Computed values

| Crystal | Case | Method | Remark | Result |
|---|---|---|---|---|
| amorphous Ga-Zn-O with Ga:Zn = 2:1 | Ga atom (neighbours O at 1.86, 1.88 and 1.94 Å; H at 1.56 Å; nearest metal Ga at 3.13 Å; 1.56 Å from the defect) at an O vacancy holding one H (charge -1; as H on metal; the missing O was bonded to 3 Ga; nearest metals Ga at 1.5 Å, Ga at 1.7 Å, Ga at 2.1 Å, Zn at 3.6 Å and Ga at 3.6 Å) | HSE06 on r2SCAN geometries | such values missed their lab check; a learned potential made the glass; metals trap two of the electrons | ⁷¹Ga quadrupolar coupling constant C_Q 29.7 MHz; η (EFG) 0.87 |
| amorphous Ga-Zn-O with Ga:Zn = 1:1 | Ga atom (bonded to 4 O; 3.65 Å from the defect) at an O vacancy (charge +2; the missing O was bonded to 2 Ga and 1 Zn; nearest metals Ga at 1.9 Å, Zn at 2.0 Å, Ga at 2.7 Å, Ga at 3.3 Å and Zn at 3.4 Å) | r2SCAN meta-GGA | such values missed their lab check; a learned potential made the glass | ⁷¹Ga quadrupolar coupling constant C_Q -15.0 MHz; η (EFG) 0.69 |
| amorphous multicomponent oxide with In, Ga and Zn cations in a mole ratio of 3:2:1 | Ga atom (bonded to 4 O at 1.83 to 1.88 Å), defect-free quenched configuration #5 | HSE06 on r2SCAN geometries | such values missed their lab check; a learned potential made the glass | ⁷¹Ga quadrupolar coupling constant C_Q 13.0 MHz |
| amorphous In-Ga-O with In:Ga = 1:1 | Ga atom (bonded to 5 O at 1.89 to 2.15 Å), defect-free quenched configuration #8 | HSE06 on r2SCAN geometries | such values missed their lab check; a learned potential made the glass; the sign means little, as η is near 1 | ⁷¹Ga quadrupolar coupling constant C_Q 15.8 MHz |
| amorphous multicomponent oxide with In, Ga and Zn cations in a mole ratio of 3:1:1 | Ga atom (bonded to 4 O; to 5 O without the defect; 3.98 Å from the defect) at interstitial H (charge -1; as H on metal; nearest metals Ga at 1.8 Å, In at 1.9 Å, Zn at 3.0 Å, In at 3.4 Å and In at 3.4 Å) | HSE06 on r2SCAN geometries | such values missed their lab check; a learned potential made the glass; usually not the lowest form at this charge | ⁷¹Ga quadrupolar coupling constant C_Q -14.1 MHz |
| amorphous multicomponent oxide with In, Ga and Zn cations in a mole ratio of 1:4:1 | Ga atom (bonded to 4 O at 1.82 to 1.86 Å) (the highest in coupling of 3 such), defect-free quenched configuration #5 | r2SCAN meta-GGA | such values missed their lab check; a learned potential made the glass | ⁷¹Ga quadrupolar coupling constant C_Q 14.6 MHz; η (EFG) 0.70 |
| amorphous Ga-Zn-O with Ga:Zn = 1:2 | Ga atom (bonded to 4 O at 1.84 to 1.90 Å), defect-free quenched configuration #6 | r2SCAN meta-GGA | such values missed their lab check; a learned potential made the glass | ⁷¹Ga quadrupolar coupling constant C_Q 17.8 MHz; η (EFG) 0.66 |
| amorphous multicomponent oxide with In, Ga and Zn cations in a mole ratio of 1:3:2 | Ga atom (bonded to 5 O; 3.81 Å from the defect) at interstitial H (charge -1; as a hydroxyl; nearest metals Zn at 2.4 Å, Ga at 2.4 Å, In at 2.7 Å, Zn at 2.8 Å and Zn at 2.8 Å) | LAK on r2SCAN geometries | such values missed their lab check; a learned potential made the glass; metals trap two of the electrons, and in HSE06 such forms are almost never as stable as charge +1; the sign means little, as η is near 1 | ⁷¹Ga quadrupolar coupling constant C_Q -9.6 MHz |
| amorphous In-Ga-O with In:Ga = 1:2 | Ga atom (bonded to 4 O; 3.83 Å from the defect) at an O vacancy (charge 0; the missing O was bonded to 1 In and 2 Ga; nearest metals Ga at 1.7 Å, In at 1.8 Å, Ga at 2.4 Å, Ga at 3.4 Å and Ga at 3.4 Å) | HSE06 on r2SCAN geometries | such values missed their lab check; a learned potential made the glass; it may ionize in a larger cell | ⁷¹Ga quadrupolar coupling constant C_Q 16.3 MHz |
| amorphous multicomponent oxide with In, Ga and Zn cations in a mole ratio of 1:2:1 | Ga atom (bonded to 5 O; 2.64 Å from the defect) at interstitial H (charge -1; as H on metal; nearest metals Ga at 1.5 Å, Ga at 2.6 Å, Ga at 2.8 Å, Ga at 3.4 Å and Zn at 3.4 Å) | r2SCAN meta-GGA | such values missed their lab check; a learned potential made the glass; usually not the lowest form at this charge; includes a lasting rearrangement of the glass | ⁷¹Ga quadrupolar coupling constant C_Q -24.4 MHz; η (EFG) 0.14 |
| amorphous In-Ga oxide (In:Ga = 1:5) | Ga atom (bonded to 5 O; 3.87 Å from the defect) at an O vacancy holding one H (charge +1; as H on metal; the missing O was bonded to 1 In and 2 Ga; nearest metals Ga at 1.7 Å, Ga at 1.8 Å, In at 2.6 Å, Ga at 3.3 Å and In at 3.7 Å) | LAK on r2SCAN geometries | such values missed their lab check; a learned potential made the glass | ⁷¹Ga quadrupolar coupling constant C_Q 15.0 MHz |
| amorphous multicomponent oxide with In, Ga and Zn cations in a mole ratio of 5:1:6 | Ga atom (bonded to 4 O at 1.82 to 1.91 Å), defect-free quenched configuration #7 | HSE06 on r2SCAN geometries | such values missed their lab check; a learned potential made the glass | ⁷¹Ga quadrupolar coupling constant C_Q -17.0 MHz |
| amorphous Ga-Zn-O with Ga:Zn = 5:1 | Ga atom (bonded to 4 O; 3.01 Å from the defect) at an O vacancy with one H 3.9 Å away (charge -1; as H on metal; the missing O was bonded to 2 Ga and 2 Zn; the metals nearest to the vacant site are Ga at 1.4 Å, Ga at 1.7 Å, Ga at 2.1 Å, Ga at 3.0 Å and Ga at 3.6 Å) | r2SCAN meta-GGA | such values missed their lab check; a learned potential made the glass; metals trap two of the electrons | ⁷¹Ga quadrupolar coupling constant C_Q -11.7 MHz; η (EFG) 0.62 |
| non-crystalline Ga2O3 | Ga atom (bonded to 4 O; 3.03 Å from the defect) at an O vacancy (charge +2; the missing O was bonded to 3 Ga; nearest metals Ga at 1.9 Å, Ga at 2.4 Å, Ga at 2.7 Å, Ga at 3.0 Å and Ga at 3.2 Å) | LAK on r2SCAN geometries | such values missed their lab check; a learned potential made the glass | ⁷¹Ga quadrupolar coupling constant C_Q -16.1 MHz |
| amorphous multicomponent oxide with In, Ga and Zn cations in a mole ratio of 1:3:6 | Ga atom (bonded to 4 O; 3.95 Å from the defect) at interstitial H (charge -1; as a hydroxyl; nearest metals Zn at 2.4 Å, In at 2.6 Å, Ga at 2.6 Å, Ga at 2.6 Å and Zn at 2.7 Å) | r2SCAN meta-GGA | such values missed their lab check; a learned potential made the glass; metals trap two of the electrons, and in HSE06 such forms are almost never as stable as charge +1 | ⁷¹Ga quadrupolar coupling constant C_Q 16.1 MHz; η (EFG) 0.59 |
| amorphous InGaZnO4 (cooled at 3 K/ps) | Ga atom (bonded to 4 O; 2.72 Å from the defect) at an O vacancy (charge +2; the missing O was bonded to 3 Ga; nearest metals Ga at 1.6 Å, Ga at 2.1 Å, Ga at 2.7 Å, Ga at 2.7 Å and In at 3.2 Å) | r2SCAN meta-GGA | such values missed their lab check; a learned potential made the glass; includes a lasting rearrangement of the glass | ⁷¹Ga quadrupolar coupling constant C_Q -10.4 MHz; η (EFG) 0.65 |